Computed values

With DFT-r2SCAN, we obtain for the Y 3d level in orthorhombic Y-Pd compound Y3Pd5 (Cmcm, orthorhombic) (reference: yttrium, in space group 194) a core-level binding energy referenced to the Fermi level of 156.24 eV, a ΔBE of 0.44 eV, a ΔBE (initial-state contribution) of 0.00 eV and a screening contribution to ΔEB of 0.44 eV.
Calculations on the Ca 2p3/2 core level of CaMgRhIn3 (Pmma) with DFT-HSE06 yield a core-level binding energy referenced to the Fermi level of 345.14 eV.